BiSb₃Zr₄O₁₄ [R3̄m]; PW91; hole mass (harmonic mean over directions): 2.112 m_e
scandium orthotantalate (ScTaO₄) [P2₁/c], biaxially strained by -3.6% in the (001) plane; DFT (PBE) (remark: doubtful); hole mass (harmonic mean over directions): 2.381 m_e
CuBiSCl₂ [Cmcm]; vdW-DF-cx (remark: doubtful); hole mass (harmonic mean over directions): 1.095 m_e
AgInPt₃O₈ [R3m]; DFT (PBEsol) (remark: doubtful); hole mass (harmonic mean over directions): 2.994 m_e
ordered PbSe₀.₂Te₀.₈ [I4/mmm]; DFT (PBEsol); hole mass (harmonic mean over directions): 0.106 m_e
boron nitride (BN) [Fmm2], under uniaxial strain of -3% in the [010] direction, other dimensions fixed; rev-vdW-DF2; hole mass (harmonic mean over directions): 0.918 m_e; energy relative to the unstrained cell: 1.153 meV/atom; uniaxial stress, positive in tension: -1.247 GPa
Ga₄Al₂P₃As₃ [P3m1], -1% uniaxial deformation along [112̄0]; r2SCAN meta-GGA; hole mass (harmonic mean over directions): 0.264 m_e; energy relative to the unstrained cell: 0.960 meV/atom; uniaxial stress, positive in tension: -1.377 GPa
Be2YN2Cl [P-6m2], +0.8% biaxial strain in the (0001) plane; DFT (PBEsol) (remark: doubtful); hole mass (harmonic mean over directions): 1.277 m_e
NaLi₂CuZrSe₄ [P4̄2m]; DFT (PBEsol) (remark: doubtful); hole mass (harmonic mean over directions): 1.290 m_e
Sc₂GeHfO₇ [Cm], biaxially strained by +2% in the (001) plane; DFT (PBE) (remark: doubtful); hole mass (harmonic mean over directions): 3.184 m_e
MgV2O6 [C2/m], at 2 GPa; mBJ; hole mass (harmonic mean over directions): 2.286 m_e
Rb2S3 [Cmc21], on the lattice of Cs2S3; DFT (PBE); hole mass (harmonic mean over directions): 3.868 m_e
Ba₃HfTi₂O₉ [Amm2], +2.4% uniaxial deformation along [001]; DFT (PBEsol) (remark: doubtful); hole mass (harmonic mean over directions): 1.285 m_e
Mg₃ZnS₃Se [Pmm2]; WC (remark: doubtful); hole mass (harmonic mean over directions): 0.962 m_e
BaSrHfTiO₆ [Pmmm], +0.75% uniaxial deformation along [001]; DFT (PBEsol) (remark: doubtful); hole mass (harmonic mean over directions): 1.242 m_e
cubic yttrium sesquioxide [Ia3̄]; r2SCAN meta-GGA (remark: doubtful); hole mass (harmonic mean over directions): 4.425 m_e